Within r2SCAN+rVV10 with HSE06 band edges, a SrNb<sub>6</sub>O<sub>16</sub> (010)/Bi<sub>2</sub>Se<sub>3</sub>O<sub>10</sub> (100) stack is found to have a valence offset (film less substrate) of 0.317 eV and a conduction offset (film less substrate) of -1.23 eV. Within r2SCAN+rVV10 with HSE06 band edges, R-3m NaYS2(0001) on Pm-3m BaSnO3(100), fit 3 is found to have a valence offset (film less substrate) of 1.05 eV and a conduction offset (film less substrate) of 1.65 eV.